Calculated properties

Ti4VGe3(100) surface [I4/mcm], 9.9 Å thick film; DFT-PBEsol; calculated bandgap 0.00 eV
CaFeO2Br [C2/m]; DFT-PBEsol; calculated bandgap 0.00 eV
CdHfN2 [P3m1]; rSCAN; calculated bandgap 1.34 eV
La2IrPd [Fm-3m]; DFT (LDA); calculated bandgap 0.00 eV
La8PtAu2(110) surface [C2/m], 5.0 Å thick film; DFT-PBEsol; calculated bandgap 0.00 eV
Fe7GaAl4 [P-3m1]; DFT-HSE06; calculated bandgap 0.00 eV
HfZrPd4In2(11-20) surface [P-6m2], 8.9 Å thick film; DFT-HSE06; calculated bandgap 0.00 eV
B-tantalum pentoxide(001) surface [C2/c], 8.1 Å thick film; DFT-HSE06; calculated bandgap 4.52 eV [experiment: bulk Ta2O5 (phase not stated): band gap 4.1 eV (approximate value)]
Ti2BN(001) surface [Cmcm], 6.0 Å thick film; HISS; calculated bandgap 0.00 eV
Cd2Hg3STe4 [Cm], (010) surface, 4.5 Å film; DFT-HSE06; calculated bandgap 2.28 eV
ScTiCo2 [P4/mmm]; rMS-RPBEl; calculated bandgap 0.00 eV
Cu4TiGeSe6 [Cm]; DFT (LDA) (remark: doubtful: the gap is so narrow that the bands may be crossed or inverted); calculated bandgap 0.03 eV